{"compound": "ordered Ga0.2Al0.8N", "space_group": "Immm", "system": "(001) surface, d_slab = 14.4 Å", "method": "HISS", "remark": "doubtful: it includes the strain energy of another functional's geometry", "E_surf [J m-2]": 3.64}
{"compound": "Ba2CuO4", "space_group": "I4/mmm", "system": "(001) surface, 12.8 Å film", "method": "r2SCAN", "E_surf [J m-2]": 0.39}
{"compound": "VTaNb2Ge4Sb4", "space_group": "I4mm", "method": "r2SCAN", "heat of formation [eV/atom]": -0.27}
{"compound": "AsP", "space_group": "P21/m", "system": "nanosheet, 1L nanosheet", "method": "HSE06+D3(BJ)", "CBM depth below vacuum [eV]": 3.81}
{"compound": "SnGa2CdO6", "space_group": "C2/c", "system": "(001) surface, d_slab = 11.1 Å", "method": "HSE06", "calculated VBM–CBM gap [eV]": 2.39}
{"compound": "Bi3Pd4", "space_group": "I4/mmm", "system": "(101) surface, d_slab = 3.5 Å", "method": "r2SCAN", "remark": "doubtful", "density of states within about 0.2 eV of the Fermi energy [states/eV per atom]": 0.518}
{"compound": "CV2", "space_group": "Pbcn", "system": "(001) surface, d_slab = 12.5 Å", "method": "HSE06", "remark": "doubtful: it includes the strain energy of another functional's geometry", "E_surf [J m-2]": 3.34}
{"compound": "Al2ScP3", "space_group": "P-6m2", "system": "neutral Al monovacancy (V_Al), pure-element reservoirs, 24-atom supercell", "method": "PBEsol", "energy of formation [eV]": 3.25}
{"compound": "Al3Cu2NiZr3", "space_group": "P31m", "system": "Zn incorporated on the Cu sublattice (Zn_Cu), 1/6 substitution", "method": "r2SCAN", "substitution energy E_sub [eV]": -0.17}
{"compound": "CuTaGe2", "space_group": "P4/nmm", "system": "neutral Ta monovacancy (V_Ta), pure-element reservoirs, 32-atom supercell", "method": "MACE-MPA-0 (machine-learned potential)", "energy of formation [eV]": 1.41}
{"compound": "NaPSe3", "space_group": "P-1", "method": "r2SCAN", "heat of formation [eV/atom]": -0.53}
{"compound": "InY3O", "space_group": "P63/mmc", "system": "La incorporated on the Y sublattice (La_Y), 8.33% La doping", "method": "PBEsol", "density of states within about 0.4 eV of the Fermi energy [states/eV per atom]": 0.820}